Calculated properties

## an O vacancy with added NH near the interface of amorphous Al2O3 on amorphous InGaZnO4, 1.5 Å into the amorphous InGaZnO4 from interface 1
DFT-HSE06 results
remark: one site in one model; shallow levels aren't counted; the passivant doesn't stay bonded at the defect; includes a wider rearrangement of the stack; a more oxidized form may be more stable
stable charge state at the VBM of amorphous InGaZnO₄: 6 e

## interstitial O atom in the vicinity of the a-HfO₂/a-InGaZnO₄ interface, 0.8 Å into the amorphous HfO2 from interface 2, bonded to 1 Hf + 1 In + 1 O at charge 0, bonded to 3 Hf + 1 In at charge -2
DFT-HSE06 results
remark: one site in one model; shallow levels aren't counted
stable charge state at the VBM of amorphous InGaZnO₄: 0.00 e
charge state of lowest formation energy at the conduction band minimum of amorphous InGaZnO₄: -2 e

## missing O atom with N added, near the boundary of amorphous SiO₂ on amorphous InGaZnO₄ (model 2), 0.5 Å into the amorphous SiO2 from interface 2
HISS results
remark: one site in one model; shallow levels aren't counted; the passivant doesn't stay bonded at the defect; includes a wider rearrangement of the stack; a more oxidized form may be more stable
stable charge state at the VBM of amorphous InGaZnO₄: 5 e